Simulation summary

Crystal & Space group & System & Functional & Remark & Result \\
\hline
elemental silicon (Si) & - & Ga–Ni defect pair (Ga$_{\mathrm{Si}}$–Ni$_{\mathrm{i}}$), charge 0, spin 1/2, about Cs symmetry, nucleus: Si with 4 Si at 2.34 to 2.46 Å and 1 Ni at 2.36 Å, 2.36 Å from the atom with the most spin, mean of 2 alike & DD-PBE0 on HSE06 geometries & - & site spin magnetisation (Voronoi-cell integration) 0.008 electrons \\
o-hafnium dioxide & Pca2$_{1}$ & C–Mg defect pair (C$_{\mathrm{O}}$–Mg$_{\mathrm{Hf}}$), charge +1, spin 1/2, on the O site with 3 Hf at a mean 2.10 Å, about C1 symmetry, nucleus: Hf with 6 O at 2.10 to 2.26 Å and 1 C at 2.26 Å, 2.26 Å from the atom with the most spin & r²SCAN on HSE06 geometries & the electron may be partly the host's own & site spin magnetisation (Voronoi-cell integration) 0.057 electrons \\
3C-carborundum & F$\bar{4}$3m & Mg replacing Si, 3C polytype, charge +1, spin 3/2, about Td symmetry, nucleus: Si with 4 C at 1.88 Å, 4.61 Å from the atom with the most spin, mean of 12 alike & HSE & - & site spin magnetisation (Voronoi-cell integration) 0.005 electrons; p-orbital spin population in the atom's PAW sphere 0.003 electrons; N$_{d}$↑ − N$_{d}$↓ in the atom's PAW sphere 0.001 electrons \\
C & Fd-3m & vacancy of C next to a vacancy of C, charge -1, spin 1/2, about Cs symmetry, nucleus: C with 4 C at 1.54 to 1.55 Å, 5.3 Å from the atom with the most spin, mean of 2 alike & r²SCAN on HSE06 geometries & may be spin-contaminated & site spin magnetisation (Voronoi-cell integration) -0.031 electrons \\
aluminium nitride (AlN) & - & Tc replacing Al, charge -2, spin 2, about Cs symmetry, nucleus: Tc with 4 N at 2.13 to 2.28 Å, part of the defect and with the most spin & r²SCAN on HSE06 geometries & - & site spin magnetisation (Voronoi-cell integration) 2.863 electrons \\
gallium monoarsenide (GaAs) & - & N–Se defect pair (N$_{\mathrm{As}}$–Se$_{\mathrm{As}}$), charge 0, spin 1/2, about Cs symmetry, nucleus: Ga with 4 As at 2.45 to 2.47 Å, 7.61 Å from the atom with the most spin, mean of 2 alike & DD-PBE0 on HSE06 geometries & this charge is never the stable one; the cell is far too small for this state & site spin magnetisation (Voronoi-cell integration) 0.016 electrons \\
gallium monophosphide (GaP) & - & Si–vacancy defect pair (Si$_{\mathrm{Ga}}$–V$_{\mathrm{Ga}}$), charge -1, spin 1/2, about C1 symmetry, nucleus: P with 4 Ga at 2.36 to 2.38 Å, 3.84 Å from the atom with the most spin, the lower in isotropic coupling's size of 2 such & PBEsol on HSE06 geometries & - & site spin magnetisation (Voronoi-cell integration) 0.042 electrons \\
HfZrO4 & Pc & Al on Hf's site next to W on Hf's site, polar orthorhombic phase, Hf and Zr in alternate (001) planes, charge 0, spin 1/2, about C1 symmetry, nucleus: Al with 6 O at 1.89 to 2.13 Å, part of the defect, 3.76 Å from the atom with the most spin & HSE & - & site spin magnetisation (Voronoi-cell integration) 0.000 electrons \\
α-quartz SiO2 & P3221 & Hf on Si's site next to Hf on Si's site, charge -1, spin 1/2, about C1 symmetry, nucleus: Si with 4 O at 1.58 to 1.63 Å, 5.15 Å from the atom with the most spin & r²SCAN on HSE06 geometries & - & site spin magnetisation (Voronoi-cell integration) 0.005 electrons \\
hafnium(IV) silicate (HfSiO$_{4}$) & I4$_{1}$/amd & F–N defect pair (F$_{\mathrm{O}}$–N$_{\mathrm{O}}$), charge -1, spin 1/2, about Cs symmetry, nucleus: Si with 1 N at 1.63 Å, 2 O at 1.65 Å and 1 Si at 2.64 Å, with the most spin & HSE & this charge is never the stable one & site spin magnetisation (Voronoi-cell integration) 0.403 electrons; l = 0 projected spin population in the atom's PAW sphere 0.058 electrons; p-orbital spin population in the atom's PAW sphere 0.129 electrons; N$_{d}$↑ − N$_{d}$↓ in the atom's PAW sphere 0.034 electrons \\
gallium mononitride (GaN) & - & Cd–In defect pair (Cd$_{\mathrm{Ga}}$–In$_{\mathrm{Ga}}$), charge +1, spin 1, about C1 symmetry, nucleus: Ga with 4 N at 1.93 to 1.94 Å, 3.89 Å from the atom with the most spin & DD-PBE0 on HSE06 geometries & - & site spin magnetisation (Voronoi-cell integration) -0.005 electrons \\
germanium (Ge) & - & P–vacancy pair (E center) (P$_{\mathrm{Ge}}$–V$_{\mathrm{Ge}}$), at the measured lattice, charge 0, spin 1/2, about Cs symmetry, nucleus: Ge with 4 Ge at 2.44 to 2.48 Å, 2.48 Å from the atom with the most spin, mean of 2 alike & HSE & probably depends on the cell's size; sensitive to the k-mesh & site spin magnetisation (Voronoi-cell integration) 0.046 electrons; l = 0 projected spin population in the atom's PAW sphere 0.002 electrons; p-orbital spin population in the atom's PAW sphere 0.019 electrons; N$_{d}$↑ − N$_{d}$↓ in the atom's PAW sphere 0.003 electrons \\
A-lanthanum(III) oxide & - & Cu replacing La, charge +2, spin 1, about C1 symmetry, nucleus: La with 7 O at 2.33 to 2.78 Å, 2.78 Å from the atom with the most spin, mean of 2 alike & r²SCAN on HSE06 geometries & a lower, rearranged state exists & site spin magnetisation (Voronoi-cell integration) -0.005 electrons \\
monoclinic ZrO2 & P21/c & Si on Zr's site next to Ti on Zr's site, charge +1, spin 1/2, about C1 symmetry, nucleus: Si with 4 O at 1.64 to 1.68 Å, part of the defect, 2.83 Å from the atom with the most spin & PBEsol on HSE06 geometries & a lower, rearranged state exists & site spin magnetisation (Voronoi-cell integration) -0.002 electrons \\
bixbyite yttrium(III) oxide & - & Sn replacing Y, charge 0, spin 1/2, on the Y site with 6 O at a mean 2.28 Å, about S6 symmetry, nucleus: Y with 6 O at 2.25 to 2.33 Å, 3.51 Å from the atom with the most spin, mean of 6 alike & r²SCAN on HSE06 geometries & this charge is never the stable one & site spin magnetisation (Voronoi-cell integration) 0.008 electrons \\
tetragonal SrTiO3 & I4/mcm & Os on Ti's site, charge 0, spin 1, about C1 symmetry, nucleus: Ti with 6 O at 1.89 to 2.02 Å, 3.94 Å from the atom with the most spin & HSE & some of the distortion may be the host's own & site spin magnetisation (Voronoi-cell integration) 0.016 electrons; p-orbital spin population in the atom's PAW sphere -0.001 electrons; N$_{d}$↑ − N$_{d}$↓ in the atom's PAW sphere 0.015 electrons \\
rutile tin(IV) oxide & - & Ga–In defect pair (Ga$_{\mathrm{Sn}}$–In$_{\mathrm{Sn}}$), charge -1, spin 1/2, about Cs symmetry, nucleus: Sn with 6 O at 2.01 to 2.16 Å, 2.16 Å from the atom with the most spin & DD-PBE0 on HSE06 geometries & - & site spin magnetisation (Voronoi-cell integration) -0.006 electrons \\